Simulation summary

| Formula | Method | Remark | Result |
|---|---|---|---|
| P42/mnm TaO2(101) on Cmc21 BaZnF4(110) | r2SCAN+rVV10 | this method failed a lab check: work of separation | interfacial work of separation 1.47 J m⁻² |
| NaH(100)/InAs(110) | r2SCAN+rVV10 | - | interfacial work of separation 0.44 J m⁻²; shortest distance across the interface 1.84 Å; dipole-induced potential shift at the interface -1.96 eV |
| Au(001) on ZrO2(110) (polar orthorhombic hafnia structure) | r2SCAN+rVV10 | this method failed a lab check: a work of adhesion's change between two substrates | interfacial work of separation 1.07 J m⁻²; metal–substrate work of adhesion Wa (not exceeding 2σ_metal) 1.07 J m⁻²; equilibrium contact angle 103 degrees |
| PbS(110)/La2Zr2O7(110) | r2SCAN+rVV10 | - | interfacial work of separation 0.57 J m⁻²; shortest distance across the interface 2.22 Å; dipole-induced potential shift at the interface 0.21 eV |
| Ta2Se(001)/SrS(100) | r2SCAN+rVV10 | this method failed a lab check: work of separation | interfacial work of separation 0.39 J m⁻² |
| SrMg2As2(0001)/GaAs(110) | r2SCAN+rVV10 | - | interfacial work of separation 0.71 J m⁻²; shortest distance across the interface 2.52 Å; dipole-induced potential shift at the interface -1.23 eV |
| BaS3(101)/AlP(111)A | r2SCAN+rVV10 | - | interfacial work of separation 1.23 J m⁻²; shortest distance across the interface 2.12 Å; dipole-induced potential shift at the interface -0.82 eV |
| hexagonal C(0001)/TaSb2(20-1) | r2SCAN+rVV10 | - | interfacial work of separation 0.31 J m⁻²; shortest distance across the interface 3.46 Å; contact potential across the interface -0.71 eV |
| Pt2B(0001)/SrAs(10-10) | r2SCAN+rVV10 | this method failed a lab check: work of separation | interfacial work of separation 2.33 J m⁻² |
| Ag(001) on YF3(111) (β-YF3 structure) | r2SCAN+rVV10 | this method failed a lab check: a work of adhesion's change between two substrates | interfacial work of separation 0.48 J m⁻²; metal–substrate work of adhesion Wa (not exceeding 2σ_metal) 0.48 J m⁻²; equilibrium contact angle 129 degrees |
| Ag(111) on HfSi2(101) (C49 structure) | r2SCAN+rVV10 | - | interfacial work of separation 2.08 J m⁻²; metal–substrate work of adhesion Wa (not exceeding 2σ_metal) 2.08 J m⁻²; equilibrium contact angle 47 degrees; film–substrate separation 1.93 Å |
| Sb(0001) on Ga2O3(01−12) (corundum structure) | r2SCAN+rVV10 | this method failed a lab check: a work of adhesion's change between two substrates | interfacial work of separation 0.51 J m⁻²; metal–substrate work of adhesion Wa (not exceeding 2σ_metal) 0.51 J m⁻²; equilibrium contact angle 46 degrees |
| BeS(110)/AlF3(10-14) | r2SCAN+rVV10 | - | interfacial work of separation 1.08 J m⁻²; shortest distance across the interface 1.57 Å; dipole-induced potential shift at the interface -1.89 eV |
| Sb2Se3(100)/ZnIn2Se4(100) | r2SCAN+rVV10 | - | interfacial work of separation 0.13 J m⁻²; shortest distance across the interface 3.47 Å; dipole-induced potential shift at the interface -0.04 eV |
| Cu2ZnGeTe4(100)/CaPtO3(011) | r2SCAN+rVV10 | - | interfacial work of separation 1.46 J m⁻²; shortest distance across the interface 1.94 Å; dipole-induced potential shift at the interface -0.13 eV |
| LuRh2(100)/GdTaO4(001) | r2SCAN+rVV10 | this method failed a lab check: work of separation | interfacial work of separation 2.25 J m⁻² |